Computed values

Crystal  Space group  Theory  Incompressibility [GPa]
thallium tantalum oxide Tl3Ta4O12  R-3m  r2SCAN  129
titanium sulfide TiS3  P2_1/m  r2SCAN+rVV10  44
magnesium iodide MgI  P6_3/mmc  r2SCAN+rVV10  15
Cu2GaBS4  I-4  r2SCAN  101
cadmium indium sulfide CdIn5S8  F-43m  r2SCAN+rVV10  70
Os-Ir-Al compound OsIr3Al4  R-3m  r2SCAN  255
BiSnSe3  R3m  r2SCAN+rVV10  37
Nb-Ni compound Nb2Ni  Fmmm  r2SCAN  192
Ta-Ru compound Ta5Ru3  Im-3m  r2SCAN  256
Hf4SbN4Br2  R-3m  r2SCAN+rVV10  79
SnGe2Te3  Cm  r2SCAN+rVV10  36
scandium tungsten carbide ScW2C3  P-6m2  PBEsol  308
cesium thallium phosphide Cs2TlP7  Cm  r2SCAN+rVV10  16
Nd3ON2  P-3m1  r2SCAN  145
Zr3S4  Cmmm  r2SCAN  103
Ti2TaRe  Fm-3m  PBEsol  198